Compound, Case, Functional, Remark, Result
amorphous InGaZnO4 (cooled at 270 K/ps), "Zn atom (neighbours O at 1.91, 1.99 and 2.03 Å; H at 1.69 Å; nearest metal In at 3.05 Å; 1.69 Å from the defect) at an O vacancy holding two H (charge +2; as one H on metal and a hydroxyl; the missing O was bonded to 1 In, 1 Ga and 2 Zn; nearest metals Ga at 1.8 Å, Zn at 2.1 Å, In at 2.3 Å, Zn at 2.5 Å and Zn at 3.3 Å)", r²SCAN, such values missed their lab check; a learned potential made the glass, QCC C_Q for Zn-67 -20.3 MHz; EFG asymmetry parameter η 0.60
non-crystalline In–Ga–Zn oxide with [In]:[Ga]:[Zn] = 1:1:4, "Zn atom (bonded to 4 O and 1 H; to 5 O without the defect; 1.83 Å from the defect) at interstitial H (charge -1; as H on metal; nearest metals Zn at 1.7 Å, Zn at 1.8 Å, Zn at 2.4 Å, Zn at 2.6 Å and Zn at 2.6 Å)", r²SCAN, such values missed their lab check; a learned potential made the glass; usually not the lowest form at this charge, QCC C_Q for Zn-67 11.6 MHz; EFG asymmetry parameter η 0.37
amorphous oxide of In and Zn in the atomic ratio 1:3, "Zn atom (bonded to 4 O; 3.30 Å from the defect) at interstitial H (charge -1; as a hydroxyl; nearest metals Zn at 2.4 Å, Zn at 2.5 Å, Zn at 2.6 Å, Zn at 2.6 Å and Zn at 2.7 Å)", HSE06 on r2SCAN geometries, "such values missed their lab check; a learned potential made the glass; it may ionize in a larger cell; metals trap two of the electrons, and in HSE06 such forms are almost never as stable as charge +1", QCC C_Q for Zn-67 21.3 MHz
amorphous In-Zn oxide (In:Zn = 1:2), "Zn atom (bonded to 4 O at 1.92 to 2.11 Å) (the lower in coupling of 2 such), defect-free, quenched sample 1", HSE06 on r2SCAN geometries, "such values missed their lab check; a learned potential made the glass; the sign means little, as η is near 1", QCC C_Q for Zn-67 -21.4 MHz